Relaxed structures from a DFT study of the reaction CH2* → CH* + H* (decomposition of an adsorbed fragment; the group's H moves to a surface Ge atom that is two bonds from its site) bridging the two atoms of one dimer (Ge and Ge) on otherwise clean Si(001)-2×1, with its top layer of Ge

They can include metastable forms, forms that only their symmetry keeps from distorting, and reference structures, such as a clean host or a free molecule. Many lattices were held, and may come from another functional. Learned potentials proposed many of the starting structures, and made any amorphous part.

A slab (1 C, 16 Ge, 34 H and 96 Si atoms), relaxed in r2SCAN+rVV10 with the first 64 atoms held:
147
Lattice="15.3748 0 0 0 15.3748 0 0 0 22.5" pbc="T T F"
H 1.922 0.789 6
H 5.766 0.789 6
H 9.609 0.789 6
H 13.453 0.789 6
H 1.922 3.055 6
H 5.766 3.055 6
H 9.609 3.055 6
H 13.453 3.055 6
H 1.922 4.633 6
H 5.766 4.633 6
H 9.609 4.633 6
H 13.453 4.633 6
H 1.922 6.899 6
H 5.766 6.899 6
H 9.609 6.899 6
H 13.453 6.899 6
H 1.922 8.476 6
H 5.766 8.476 6
H 9.609 8.476 6
H 13.453 8.476 6
H 1.922 10.742 6
H 5.766 10.742 6
H 9.609 10.742 6
H 13.453 10.742 6
H 1.922 12.32 6
H 5.766 12.32 6
H 9.609 12.32 6
H 13.453 12.32 6
H 1.922 14.586 6
H 5.766 14.586 6
H 9.609 14.586 6
H 13.453 14.586 6
Si 1.922 1.922 6.968
Si 5.766 1.922 6.968
Si 9.609 1.922 6.968
Si 13.453 1.922 6.968
Si 1.922 5.766 6.968
Si 5.766 5.766 6.968
Si 9.609 5.766 6.968
Si 13.453 5.766 6.968
Si 1.922 9.609 6.968
Si 5.766 9.609 6.968
Si 9.609 9.609 6.968
Si 13.453 9.609 6.968
Si 1.922 13.453 6.968
Si 5.766 13.453 6.968
Si 9.609 13.453 6.968
Si 13.453 13.453 6.968
Si 0 1.922 8.327
Si 3.844 1.922 8.327
Si 7.687 1.922 8.327
Si 11.531 1.922 8.327
Si 0 5.766 8.327
Si 3.844 5.766 8.327
Si 7.687 5.766 8.327
Si 11.531 5.766 8.327
Si 0 9.609 8.327
Si 3.844 9.609 8.327
Si 7.687 9.609 8.327
Si 11.531 9.609 8.327
Si 0 13.453 8.327
Si 3.844 13.453 8.327
Si 7.687 13.453 8.327
Si 11.531 13.453 8.327
Si 3.895 0 9.682
Si 7.675 0 9.683
Si 11.579 0 9.684
Si 15.36 0 9.683
Si 3.86 3.845 9.684
Si 7.638 3.843 9.679
Si 11.548 3.842 9.676
Si 15.325 3.844 9.681
Si 3.898 7.687 9.684
Si 7.673 7.687 9.681
Si 11.575 7.687 9.687
Si 15.36 7.687 9.684
Si 3.859 11.53 9.683
Si 7.638 11.532 9.679
Si 11.547 11.533 9.676
Si 15.325 11.531 9.681
Si 9.592 3.847 10.947
Si 9.591 11.527 10.947
Si 1.945 0.001 10.959
Si 9.631 0 10.968
Si 1.9 3.843 10.959
Si 1.947 7.687 10.958
Si 9.622 7.687 10.97
Si 1.899 11.533 10.958
Si 5.79 0 11.115
Si 13.475 0 11.117
Si 5.746 3.844 11.117
Si 13.428 3.843 11.111
Si 5.796 7.687 11.121
Si 13.472 7.687 11.118
Si 5.745 11.532 11.117
Si 13.428 11.533 11.111
Si 1.921 1.922 12.295
Si 9.604 1.93 12.292
Si 1.926 5.765 12.292
Si 9.598 5.759 12.29
Si 1.925 9.61 12.291
Si 9.597 9.614 12.29
Si 9.603 13.443 12.292
Si 1.92 13.454 12.293
Si 5.766 1.921 12.51
Si 13.45 1.924 12.509
Si 5.782 5.762 12.516
Si 13.449 5.761 12.508
Si 5.782 9.613 12.515
Si 13.449 9.614 12.507
Si 5.766 13.454 12.51
Si 13.449 13.452 12.509
Si 3.77 1.795 13.784
Si 11.452 1.798 13.782
Si 0.071 2.049 13.783
Si 7.758 2.052 13.789
Si 0.074 5.635 13.78
Si 7.791 5.614 13.794
Si 3.778 5.892 13.78
Si 11.444 5.857 13.774
Si 3.777 9.486 13.778
Si 11.443 9.519 13.774
Si 0.073 9.738 13.779
Si 7.79 9.759 13.795
Si 0.071 13.324 13.783
Si 7.758 13.321 13.789
Si 3.769 13.583 13.783
Si 11.451 13.577 13.783
Ge 0.932 -0.001 14.596
Ge 8.622 -0.001 14.59
Ge 2.909 3.846 14.595
Ge 10.571 3.83 14.613
Ge 0.936 7.687 14.587
Ge 2.909 11.532 14.592
Ge 10.57 11.546 14.613
Ge 8.254 7.687 14.854
Ge 3.316 0.001 15.396
Ge 11.002 0.001 15.388
Ge 0.524 3.844 15.394
Ge 8.192 3.829 15.428
Ge 3.322 7.689 15.388
Ge 11.348 7.688 15.358
Ge 0.525 11.53 15.393
Ge 8.191 11.544 15.428
C 9.501 7.687 16.299
H 9.473 6.784 16.91
H 9.472 8.59 16.91

A slab (1 C, 16 Ge, 34 H and 96 Si atoms), relaxed in r2SCAN+rVV10 with the first 64 atoms held:
147
Lattice="15.3748 0 0 0 15.3748 0 0 0 25" pbc="T T F"
H 1.922 0.789 6
H 5.766 0.789 6
H 9.609 0.789 6
H 13.453 0.789 6
H 1.922 3.055 6
H 5.766 3.055 6
H 9.609 3.055 6
H 13.453 3.055 6
H 1.922 4.633 6
H 5.766 4.633 6
H 9.609 4.633 6
H 13.453 4.633 6
H 1.922 6.899 6
H 5.766 6.899 6
H 9.609 6.899 6
H 13.453 6.899 6
H 1.922 8.476 6
H 5.766 8.476 6
H 9.609 8.476 6
H 13.453 8.476 6
H 1.922 10.742 6
H 5.766 10.742 6
H 9.609 10.742 6
H 13.453 10.742 6
H 1.922 12.32 6
H 5.766 12.32 6
H 9.609 12.32 6
H 13.453 12.32 6
H 1.922 14.586 6
H 5.766 14.586 6
H 9.609 14.586 6
H 13.453 14.586 6
Si 1.922 1.922 6.968
Si 5.766 1.922 6.968
Si 9.609 1.922 6.968
Si 13.453 1.922 6.968
Si 1.922 5.766 6.968
Si 5.766 5.766 6.968
Si 9.609 5.766 6.968
Si 13.453 5.766 6.968
Si 1.922 9.609 6.968
Si 5.766 9.609 6.968
Si 9.609 9.609 6.968
Si 13.453 9.609 6.968
Si 1.922 13.453 6.968
Si 5.766 13.453 6.968
Si 9.609 13.453 6.968
Si 13.453 13.453 6.968
Si 0 1.922 8.327
Si 3.844 1.922 8.327
Si 7.687 1.922 8.327
Si 11.531 1.922 8.327
Si 0 5.766 8.327
Si 3.844 5.766 8.327
Si 7.687 5.766 8.327
Si 11.531 5.766 8.327
Si 0 9.609 8.327
Si 3.844 9.609 8.327
Si 7.687 9.609 8.327
Si 11.531 9.609 8.327
Si 0 13.453 8.327
Si 3.844 13.453 8.327
Si 7.687 13.453 8.327
Si 11.531 13.453 8.327
Si 3.895 -0.001 9.681
Si 7.676 -0.001 9.683
Si 11.579 -0.001 9.685
Si 15.359 0 9.684
Si 3.861 3.844 9.683
Si 7.639 3.843 9.68
Si 11.55 3.842 9.676
Si 15.325 3.844 9.681
Si 3.895 7.687 9.683
Si 7.672 7.687 9.68
Si 11.572 7.687 9.689
Si 15.356 7.688 9.685
Si 3.86 11.53 9.682
Si 7.638 11.531 9.68
Si 11.549 11.532 9.677
Si 15.325 11.532 9.681
Si 9.594 3.845 10.946
Si 9.593 11.528 10.947
Si 1.945 0 10.958
Si 1.901 3.843 10.958
Si 1.944 7.687 10.958
Si 9.62 7.685 10.973
Si 1.901 11.53 10.957
Si 9.631 15.373 10.969
Si 13.474 0.002 11.12
Si 5.746 3.84 11.116
Si 13.43 3.847 11.113
Si 5.793 7.684 11.117
Si 13.469 7.691 11.121
Si 5.745 11.529 11.116
Si 13.43 11.535 11.113
Si 5.79 15.372 11.113
Si 1.922 1.922 12.293
Si 9.605 1.93 12.291
Si 1.924 5.765 12.292
Si 9.597 5.755 12.292
Si 1.924 9.609 12.292
Si 9.595 9.615 12.289
Si 9.603 13.442 12.296
Si 1.921 13.452 12.291
Si 5.768 1.916 12.509
Si 13.451 1.929 12.51
Si 5.781 5.759 12.513
Si 13.451 5.765 12.512
Si 5.778 9.608 12.511
Si 13.448 9.619 12.511
Si 5.766 13.452 12.51
Si 13.448 13.454 12.515
Si 3.772 1.791 13.782
Si 11.452 1.812 13.781
Si 7.76 2.048 13.788
Si 0.073 2.054 13.784
Si 0.076 5.639 13.785
Si 7.787 5.608 13.795
Si 3.778 5.889 13.779
Si 11.444 5.859 13.779
Si 3.777 9.48 13.78
Si 11.438 9.543 13.774
Si 0.074 9.74 13.784
Si 7.784 9.754 13.788
Si 0.073 13.327 13.783
Si 7.757 13.32 13.793
Si 3.77 13.579 13.782
Si 11.45 13.587 13.792
Ge 0.936 0.003 14.592
Ge 2.912 3.841 14.594
Ge 10.566 3.837 14.627
Ge 0.94 7.69 14.594
Ge 2.911 11.528 14.592
Ge 10.561 11.563 14.638
Ge 8.628 15.372 14.593
Ge 8.25 7.684 14.849
Ge 11.34 7.702 15.342
Ge 11.011 0.016 15.389
Ge 0.527 3.846 15.397
Ge 8.179 3.824 15.434
Ge 3.326 7.685 15.39
Ge 0.528 11.533 15.395
Ge 8.17 11.539 15.428
Ge 3.318 15.373 15.394
C 9.5 7.711 16.291
H 9.477 6.827 16.928
H 9.468 8.633 16.874

A slab (1 C, 16 Ge, 36 H and 96 Si atoms), relaxed in r2SCAN+rVV10 with the first 64 atoms held:
149
Lattice="15.3748 0 0 0 15.3748 0 0 0 25" pbc="T T F"
H 1.922 0.789 6
H 5.766 0.789 6
H 9.609 0.789 6
H 13.453 0.789 6
H 1.922 3.055 6
H 5.766 3.055 6
H 9.609 3.055 6
H 13.453 3.055 6
H 1.922 4.633 6
H 5.766 4.633 6
H 9.609 4.633 6
H 13.453 4.633 6
H 1.922 6.899 6
H 5.766 6.899 6
H 9.609 6.899 6
H 13.453 6.899 6
H 1.922 8.476 6
H 5.766 8.476 6
H 9.609 8.476 6
H 13.453 8.476 6
H 1.922 10.742 6
H 5.766 10.742 6
H 9.609 10.742 6
H 13.453 10.742 6
H 1.922 12.32 6
H 5.766 12.32 6
H 9.609 12.32 6
H 13.453 12.32 6
H 1.922 14.586 6
H 5.766 14.586 6
H 9.609 14.586 6
H 13.453 14.586 6
Si 1.922 1.922 6.968
Si 5.766 1.922 6.968
Si 9.609 1.922 6.968
Si 13.453 1.922 6.968
Si 1.922 5.766 6.968
Si 5.766 5.766 6.968
Si 9.609 5.766 6.968
Si 13.453 5.766 6.968
Si 1.922 9.609 6.968
Si 5.766 9.609 6.968
Si 9.609 9.609 6.968
Si 13.453 9.609 6.968
Si 1.922 13.453 6.968
Si 5.766 13.453 6.968
Si 9.609 13.453 6.968
Si 13.453 13.453 6.968
Si 0 1.922 8.327
Si 3.844 1.922 8.327
Si 7.687 1.922 8.327
Si 11.531 1.922 8.327
Si 0 5.766 8.327
Si 3.844 5.766 8.327
Si 7.687 5.766 8.327
Si 11.531 5.766 8.327
Si 0 9.609 8.327
Si 3.844 9.609 8.327
Si 7.687 9.609 8.327
Si 11.531 9.609 8.327
Si 0 13.453 8.327
Si 3.844 13.453 8.327
Si 7.687 13.453 8.327
Si 11.531 13.453 8.327
Si 3.896 0 9.682
Si 7.678 0 9.686
Si 11.582 0 9.684
Si 15.36 0 9.683
Si 3.859 3.842 9.679
Si 7.644 3.845 9.687
Si 11.537 3.843 9.684
Si 15.33 3.841 9.677
Si 3.896 7.687 9.682
Si 7.663 7.687 9.677
Si 11.577 7.688 9.68
Si 15.361 7.688 9.682
Si 3.859 11.532 9.679
Si 7.645 11.53 9.688
Si 11.538 11.531 9.684
Si 15.33 11.534 9.677
Si 9.622 7.688 10.946
Si 1.945 -0.001 10.957
Si 1.902 3.844 10.956
Si 9.589 3.862 10.983
Si 1.946 7.688 10.958
Si 1.902 11.53 10.956
Si 9.591 11.51 10.982
Si 9.637 15.373 10.97
Si 5.791 0.001 11.116
Si 13.475 0 11.119
Si 5.74 3.842 11.11
Si 13.434 3.833 11.098
Si 5.786 7.687 11.12
Si 13.471 7.689 11.11
Si 5.741 11.532 11.109
Si 13.433 11.543 11.099
Si 1.921 1.922 12.289
Si 9.603 1.927 12.304
Si 1.925 5.765 12.291
Si 9.566 5.797 12.305
Si 1.924 9.61 12.294
Si 9.567 9.577 12.307
Si 9.604 13.444 12.304
Si 1.921 13.451 12.289
Si 5.762 1.923 12.508
Si 13.453 1.923 12.51
Si 5.774 5.752 12.506
Si 13.472 5.75 12.483
Si 5.774 9.622 12.504
Si 13.47 9.626 12.484
Si 5.763 13.452 12.507
Si 13.452 13.451 12.513
Si 11.463 5.789 13.723
Si 11.462 9.59 13.727
Si 3.767 1.796 13.782
Si 11.459 1.786 13.792
Si 7.752 2.047 13.793
Si 0.075 2.05 13.783
Si 0.076 5.635 13.78
Si 7.757 5.697 13.794
Si 3.777 5.893 13.778
Si 3.779 9.482 13.778
Si 0.074 9.74 13.782
Si 7.757 9.678 13.795
Si 0.075 13.323 13.783
Si 7.753 13.327 13.791
Si 3.768 13.58 13.781
Si 11.457 13.589 13.796
Ge 0.938 0 14.593
Ge 8.616 0 14.597
Ge 2.906 3.848 14.594
Ge 10.534 3.793 14.622
Ge 0.933 7.688 14.59
Ge 2.911 11.527 14.593
Ge 10.53 11.584 14.632
Ge 7.877 7.688 15.104
Ge 11.242 7.688 15.151
Ge 3.319 0 15.393
Ge 11.002 0.002 15.4
Ge 0.523 3.844 15.394
Ge 8.157 3.861 15.384
Ge 3.32 7.687 15.39
Ge 0.525 11.531 15.397
Ge 8.148 11.516 15.386
H 6.72 7.687 16.127
H 12.423 7.685 16.142
C 9.555 7.685 16.157
H 9.553 6.798 16.799
H 9.553 8.566 16.807

A slab (1 C, 16 Ge, 34 H and 96 Si atoms), relaxed in r2SCAN+rVV10 with the first 64 atoms held:
147
Lattice="15.3748 0 0 0 15.3748 0 0 0 25" pbc="T T F"
H 1.922 0.789 6
H 5.766 0.789 6
H 9.609 0.789 6
H 13.453 0.789 6
H 1.922 3.055 6
H 5.766 3.055 6
H 9.609 3.055 6
H 13.453 3.055 6
H 1.922 4.633 6
H 5.766 4.633 6
H 9.609 4.633 6
H 13.453 4.633 6
H 1.922 6.899 6
H 5.766 6.899 6
H 9.609 6.899 6
H 13.453 6.899 6
H 1.922 8.476 6
H 5.766 8.476 6
H 9.609 8.476 6
H 13.453 8.476 6
H 1.922 10.742 6
H 5.766 10.742 6
H 9.609 10.742 6
H 13.453 10.742 6
H 1.922 12.32 6
H 5.766 12.32 6
H 9.609 12.32 6
H 13.453 12.32 6
H 1.922 14.586 6
H 5.766 14.586 6
H 9.609 14.586 6
H 13.453 14.586 6
Si 1.922 1.922 6.968
Si 5.766 1.922 6.968
Si 9.609 1.922 6.968
Si 13.453 1.922 6.968
Si 1.922 5.766 6.968
Si 5.766 5.766 6.968
Si 9.609 5.766 6.968
Si 13.453 5.766 6.968
Si 1.922 9.609 6.968
Si 5.766 9.609 6.968
Si 9.609 9.609 6.968
Si 13.453 9.609 6.968
Si 1.922 13.453 6.968
Si 5.766 13.453 6.968
Si 9.609 13.453 6.968
Si 13.453 13.453 6.968
Si 0 1.922 8.327
Si 3.844 1.922 8.327
Si 7.687 1.922 8.327
Si 11.531 1.922 8.327
Si 0 5.766 8.327
Si 3.844 5.766 8.327
Si 7.687 5.766 8.327
Si 11.531 5.766 8.327
Si 0 9.609 8.327
Si 3.844 9.609 8.327
Si 7.687 9.609 8.327
Si 11.531 9.609 8.327
Si 0 13.453 8.327
Si 3.844 13.453 8.327
Si 7.687 13.453 8.327
Si 11.531 13.453 8.327
Si 3.895 0 9.681
Si 7.675 0 9.684
Si 11.578 0 9.685
Si 15.358 0 9.683
Si 3.861 3.845 9.683
Si 7.639 3.843 9.679
Si 11.549 3.841 9.674
Si 15.325 3.844 9.681
Si 3.897 7.687 9.685
Si 7.673 7.687 9.682
Si 11.572 7.687 9.689
Si 15.356 7.687 9.686
Si 3.861 11.53 9.683
Si 7.639 11.532 9.679
Si 11.549 11.533 9.674
Si 15.325 11.531 9.681
Si 9.594 3.847 10.944
Si 9.593 11.527 10.945
Si 1.944 0 10.957
Si 9.631 -0.001 10.969
Si 1.9 3.844 10.957
Si 1.945 7.687 10.958
Si 9.621 7.687 10.974
Si 1.9 11.531 10.957
Si 5.79 0 11.115
Si 13.473 0 11.118
Si 5.747 3.844 11.116
Si 13.429 3.843 11.111
Si 5.795 7.687 11.122
Si 13.468 7.688 11.121
Si 5.747 11.53 11.116
Si 13.428 11.532 11.111
Si 1.92 1.922 12.291
Si 9.603 1.932 12.291
Si 1.924 5.765 12.292
Si 9.596 5.756 12.29
Si 1.924 9.61 12.292
Si 9.596 9.617 12.29
Si 9.602 13.441 12.292
Si 1.919 13.452 12.291
Si 5.765 1.921 12.508
Si 13.447 1.925 12.51
Si 5.782 5.762 12.517
Si 13.447 5.76 12.511
Si 5.782 9.613 12.516
Si 13.447 9.616 12.51
Si 5.764 13.453 12.509
Si 13.447 13.45 12.511
Si 3.768 1.796 13.782
Si 11.448 1.802 13.786
Si 0.07 2.05 13.781
Si 7.756 2.053 13.788
Si 0.073 5.636 13.781
Si 7.791 5.616 13.795
Si 11.439 5.848 13.777
Si 3.776 5.892 13.781
Si 3.776 9.484 13.78
Si 11.439 9.53 13.777
Si 0.073 9.737 13.781
Si 7.791 9.757 13.795
Si 0.07 13.323 13.782
Si 7.756 13.32 13.789
Si 3.768 13.581 13.782
Si 11.448 13.574 13.787
Ge 0.934 -0.001 14.592
Ge 8.622 -0.001 14.587
Ge 2.905 3.846 14.594
Ge 10.562 3.827 14.634
Ge 0.935 7.687 14.593
Ge 2.905 11.531 14.593
Ge 10.562 11.551 14.636
Ge 8.264 7.687 14.856
Ge 11.34 7.689 15.343
Ge 3.317 0.001 15.393
Ge 11.001 0.001 15.385
Ge 0.519 3.843 15.395
Ge 8.174 3.829 15.432
Ge 3.322 7.688 15.391
Ge 0.519 11.53 15.395
Ge 8.173 11.543 15.432
C 9.508 7.688 16.304
H 9.482 6.786 16.917
H 9.48 8.59 16.916

A slab (1 C, 16 Ge, 36 H and 96 Si atoms), relaxed in r2SCAN+rVV10 with the first 64 atoms held:
149
Lattice="15.3748 0 0 0 15.3748 0 0 0 25" pbc="T T F"
H 1.922 0.789 6
H 5.766 0.789 6
H 9.609 0.789 6
H 13.453 0.789 6
H 1.922 3.055 6
H 5.766 3.055 6
H 9.609 3.055 6
H 13.453 3.055 6
H 1.922 4.633 6
H 5.766 4.633 6
H 9.609 4.633 6
H 13.453 4.633 6
H 1.922 6.899 6
H 5.766 6.899 6
H 9.609 6.899 6
H 13.453 6.899 6
H 1.922 8.476 6
H 5.766 8.476 6
H 9.609 8.476 6
H 13.453 8.476 6
H 1.922 10.742 6
H 5.766 10.742 6
H 9.609 10.742 6
H 13.453 10.742 6
H 1.922 12.32 6
H 5.766 12.32 6
H 9.609 12.32 6
H 13.453 12.32 6
H 1.922 14.586 6
H 5.766 14.586 6
H 9.609 14.586 6
H 13.453 14.586 6
Si 1.922 1.922 6.968
Si 5.766 1.922 6.968
Si 9.609 1.922 6.968
Si 13.453 1.922 6.968
Si 1.922 5.766 6.968
Si 5.766 5.766 6.968
Si 9.609 5.766 6.968
Si 13.453 5.766 6.968
Si 1.922 9.609 6.968
Si 5.766 9.609 6.968
Si 9.609 9.609 6.968
Si 13.453 9.609 6.968
Si 1.922 13.453 6.968
Si 5.766 13.453 6.968
Si 9.609 13.453 6.968
Si 13.453 13.453 6.968
Si 0 1.922 8.327
Si 3.844 1.922 8.327
Si 7.687 1.922 8.327
Si 11.531 1.922 8.327
Si 0 5.766 8.327
Si 3.844 5.766 8.327
Si 7.687 5.766 8.327
Si 11.531 5.766 8.327
Si 0 9.609 8.327
Si 3.844 9.609 8.327
Si 7.687 9.609 8.327
Si 11.531 9.609 8.327
Si 0 13.453 8.327
Si 3.844 13.453 8.327
Si 7.687 13.453 8.327
Si 11.531 13.453 8.327
Si 3.888 0.001 9.679
Si 7.672 0.002 9.678
Si 11.575 0.002 9.685
Si 15.353 0 9.684
Si 3.863 3.846 9.687
Si 7.64 3.843 9.679
Si 11.549 3.84 9.674
Si 15.326 3.844 9.682
Si 3.895 7.687 9.686
Si 7.675 7.685 9.681
Si 11.57 7.686 9.69
Si 15.352 7.688 9.688
Si 3.862 11.529 9.685
Si 7.644 11.532 9.675
Si 11.557 11.533 9.671
Si 15.325 11.531 9.683
Si 9.594 3.847 10.943
Si 9.6 11.527 10.934
Si 1.939 0.001 10.957
Si 9.623 0.002 10.963
Si 1.901 3.847 10.959
Si 1.942 7.687 10.959
Si 9.619 7.682 10.976
Si 1.9 11.53 10.959
Si 5.786 0.007 11.105
Si 13.468 0 11.122
Si 5.752 3.848 11.122
Si 13.429 3.846 11.111
Si 5.795 7.681 11.12
Si 13.463 7.691 11.126
Si 5.755 11.527 11.114
Si 13.43 11.534 11.117
Si 1.918 1.923 12.291
Si 9.604 1.933 12.291
Si 9.597 5.75 12.295
Si 1.923 5.767 12.297
Si 1.92 9.609 12.294
Si 9.628 9.615 12.271
Si 9.644 13.446 12.265
Si 1.918 13.454 12.291
Si 5.766 1.921 12.511
Si 13.447 1.929 12.51
Si 5.79 5.766 12.531
Si 13.446 5.761 12.513
Si 5.771 9.606 12.514
Si 13.432 9.616 12.521
Si 5.753 13.459 12.494
Si 13.435 13.455 12.52
Si 7.775 13.433 13.722
Si 3.767 1.796 13.78
Si 11.447 1.816 13.787
Si 0.07 2.051 13.782
Si 7.756 2.075 13.795
Si 0.07 5.638 13.786
Si 7.804 5.622 13.81
Si 11.441 5.844 13.785
Si 3.778 5.897 13.784
Si 3.771 9.48 13.785
Si 11.411 9.582 13.778
Si 0.065 9.738 13.781
Si 7.807 9.655 13.75
Si 0.067 13.324 13.779
Si 11.427 13.543 13.783
Si 3.766 13.585 13.782
Ge 0.93 -0.001 14.591
Ge 8.691 0.061 14.601
Ge 2.91 3.848 14.592
Ge 0.928 7.69 14.599
Ge 2.909 11.532 14.591
Ge 10.556 3.832 14.651
Ge 8.29 7.66 14.921
Ge 8.421 11.558 15.047
Ge 10.909 11.563 15.008
Ge 11.326 7.714 15.287
Ge 3.315 0.004 15.393
Ge 0.526 3.843 15.394
Ge 8.165 3.839 15.444
Ge 3.318 7.688 15.398
Ge 0.526 11.532 15.391
Ge 11.061 15.37 15.376
C 9.566 7.696 16.348
H 11.429 11.55 16.457
H 7.811 11.574 16.459
H 9.556 6.8 16.968
H 9.545 8.602 16.954

A slab (1 C, 16 Ge, 34 H and 96 Si atoms), relaxed in r2SCAN+rVV10 with the first 64 atoms held:
147
Lattice="15.3748 0 0 0 15.3748 0 0 0 25" pbc="T T F"
H 1.922 0.789 6
H 5.766 0.789 6
H 9.609 0.789 6
H 13.453 0.789 6
H 1.922 3.055 6
H 5.766 3.055 6
H 9.609 3.055 6
H 13.453 3.055 6
H 1.922 4.633 6
H 5.766 4.633 6
H 9.609 4.633 6
H 13.453 4.633 6
H 1.922 6.899 6
H 5.766 6.899 6
H 9.609 6.899 6
H 13.453 6.899 6
H 1.922 8.476 6
H 5.766 8.476 6
H 9.609 8.476 6
H 13.453 8.476 6
H 1.922 10.742 6
H 5.766 10.742 6
H 9.609 10.742 6
H 13.453 10.742 6
H 1.922 12.32 6
H 5.766 12.32 6
H 9.609 12.32 6
H 13.453 12.32 6
H 1.922 14.586 6
H 5.766 14.586 6
H 9.609 14.586 6
H 13.453 14.586 6
Si 1.922 1.922 6.968
Si 5.766 1.922 6.968
Si 9.609 1.922 6.968
Si 13.453 1.922 6.968
Si 1.922 5.766 6.968
Si 5.766 5.766 6.968
Si 9.609 5.766 6.968
Si 13.453 5.766 6.968
Si 1.922 9.609 6.968
Si 5.766 9.609 6.968
Si 9.609 9.609 6.968
Si 13.453 9.609 6.968
Si 1.922 13.453 6.968
Si 5.766 13.453 6.968
Si 9.609 13.453 6.968
Si 13.453 13.453 6.968
Si 0 1.922 8.327
Si 3.844 1.922 8.327
Si 7.687 1.922 8.327
Si 11.531 1.922 8.327
Si 0 5.766 8.327
Si 3.844 5.766 8.327
Si 7.687 5.766 8.327
Si 11.531 5.766 8.327
Si 0 9.609 8.327
Si 3.844 9.609 8.327
Si 7.687 9.609 8.327
Si 11.531 9.609 8.327
Si 0 13.453 8.327
Si 3.844 13.453 8.327
Si 7.687 13.453 8.327
Si 11.531 13.453 8.327
Si 3.893 0 9.68
Si 7.68 0.002 9.685
Si 11.576 0.001 9.688
Si 3.856 3.839 9.673
Si 7.648 3.847 9.689
Si 11.539 3.847 9.686
Si 15.336 3.837 9.668
Si 3.892 7.688 9.681
Si 7.673 7.687 9.683
Si 11.567 7.686 9.689
Si 15.352 7.69 9.684
Si 3.858 11.532 9.682
Si 7.644 11.53 9.677
Si 11.556 11.532 9.675
Si 15.327 11.533 9.678
Si 15.351 15.372 9.688
Si 9.598 11.539 10.944
Si 9.631 -0.001 10.977
Si 1.903 3.838 10.954
Si 9.591 3.871 10.995
Si 1.94 7.689 10.955
Si 9.619 7.701 10.982
Si 1.899 11.532 10.958
Si 1.942 15.371 10.956
Si 5.738 3.821 11.098
Si 13.444 3.813 11.085
Si 5.789 7.684 11.113
Si 13.462 7.699 11.118
Si 5.748 11.533 11.106
Si 13.44 11.543 11.11
Si 5.79 15.37 11.109
Si 13.467 15.354 11.13
Si 1.924 1.918 12.289
Si 9.613 1.935 12.312
Si 1.926 5.763 12.281
Si 1.921 9.608 12.291
Si 9.629 9.626 12.292
Si 9.661 13.443 12.289
Si 1.92 13.452 12.295
Si 13.511 5.734 12.448
Si 9.582 5.808 12.352
Si 5.769 1.91 12.51
Si 13.458 1.913 12.508
Si 5.738 5.737 12.477
Si 5.765 9.617 12.5
Si 13.436 9.627 12.509
Si 13.409 13.443 12.542
Si 5.766 13.451 12.503
Si 11.543 5.712 13.728
Si 7.784 9.731 13.744
Si 7.787 13.386 13.737
Si 3.773 1.786 13.781
Si 11.474 1.752 13.803
Si 0.079 2.042 13.781
Si 7.761 2.033 13.799
Si 0.09 5.623 13.777
Si 7.697 5.582 13.786
Si 3.765 5.886 13.771
Si 3.772 9.485 13.779
Si 0.065 9.746 13.777
Si 11.439 9.844 13.786
Si 0.059 13.317 13.776
Si 11.414 13.394 13.83
Si 3.773 13.578 13.782
Ge 8.699 0.012 14.601
Ge 10.553 3.748 14.646
Ge 2.908 3.835 14.59
Ge 0.926 7.691 14.58
Ge 2.905 11.532 14.595
Ge 0.934 15.361 14.591
Ge 8.11 7.672 14.852
Ge 11.058 7.756 14.853
Ge 8.525 11.559 15.106
Ge 0.527 3.834 15.397
Ge 8.162 3.817 15.421
Ge 3.316 7.683 15.383
Ge 0.52 11.532 15.395
Ge 11.063 15.294 15.355
Ge 3.32 15.37 15.394
Ge 11.063 11.582 15.453
C 9.595 7.322 15.925
H 9.61 6.289 16.284
H 7.701 11.564 16.412
